First-principles data

* CrBr2Cl in #12: HSE06 calculated energy band gap 3.04 eV
* rubidium metaarsenite in #57: G0W0 with spin-orbit coupling calculated energy band gap 6.44 eV
* mohite (dicopper tin trisulfide) in #9: B3LYP calculated energy band gap 0.90 eV
* BaGeN2 in #61: HSE06 calculated energy band gap 3.79 eV
* Dy2InSe in P63/mmc: HSE06 (remark: 4f levels left out) calculated energy band gap 0.00 eV
* Mg2P2Se6 in #148: DD-r2SCANH with spin-orbit coupling calculated energy band gap 3.29 eV
* antifluorite Rb2O in Fm-3m: HSE06 calculated energy band gap 2.67 eV
* CaCu4Al6 in #187: r²SCAN calculated energy band gap 0.00 eV
* SmInS3 in #26: HSE06 (remark: 4f levels left out) calculated energy band gap 2.21 eV
* Hf3Ti2Ge3 in #193: PBEsol calculated energy band gap 0.00 eV
* Sc3VO6 in #148: HSE06 calculated energy band gap 2.92 eV
* LuZr26O54 in #225: r²SCAN calculated energy band gap 0.00 eV
* Al4CON2 in #121: HSE06 calculated energy band gap 3.02 eV
* Mn(NO3)2 in Pa-3: r²SCAN calculated energy band gap 2.50 eV
* ZnRuO4 in #65: r²SCAN calculated energy band gap 0.00 eV
* HfZrCuSi4 in Cmcm: r²SCAN calculated energy band gap 0.00 eV